According to PET-OMat-S (machine-learned potential), VRuCoCd in P4mm has a bulk modulus K of 150 GPa.
At the DFT (PBEsol) level, Be4FeSi in F-43m shows a bulk modulus K of 181 GPa.
At the SOGGA level, BaLiPt in P4/nmm shows a bulk modulus K of 41 GPa.
At the PET-OMat-S (machine-learned potential) level, Cr2Zn2CoNi in Amm2 shows a bulk modulus K of 153 GPa.
According to DFT (PBEsol), rock salt YAs in Fm-3m has a bulk modulus K of 83 GPa.
At the rVV10 level, Zr4Ta4TeSe3 in I4mm shows a bulk modulus K of 67 GPa.
At the PET-MAD-S 1.6 (machine-learned potential) level, CuInW2S8 in C2/c shows a bulk modulus K of 34 GPa.
According to r2SCAN meta-GGA, Ga2BP2As in I-4m2 (cell parameters taken from Al2BP2As) has a bulk modulus K of 96 GPa.
At the DFT (PBEsol) level, NbCoCu4 in F-43m (cell parameters taken from NbIrCu4) shows a bulk modulus K of 166 GPa.
According to MACE-MPA-0 (machine-learned potential), SrGaTaO5 in C2/c has a bulk modulus K of 106 GPa.
According to MACE-MPA-0 (machine-learned potential), MgBeZn2Se4 in I-42m has a bulk modulus K of 58 GPa.
At the HSE06 hybrid DFT level, Pb3ZnSSe3 in Cm (on the lattice of Pb3CdSSe3) shows a bulk modulus K of 17 GPa.